Si(100)-(2×1), with one Br on each dimer atom, one impact of a neutral 50 eV Ar atom, incident at 30° from the normal, on a line that passes 1.73 Å from Br 2.1 Å above the top and 1.54 Å from Si 1.2 Å below the top, slab at 0 K, depths below the host's highest atom, negative above it; r2SCAN molecular dynamics (remark: one trajectory, not a mean); kinetic energy of the slab (at 27.5 fs): 3.64 eV; kinetic energy of the slab (at 32.3 fs): 5.41 eV; kinetic energy of the slab (at 53.1 fs): 16.96 eV; kinetic energy of the slab (at 222 fs): 14.38 eV; kinetic energy of the slab (at 384 fs): 9.08 eV; kinetic energy of the slab (at 555 fs): 6.95 eV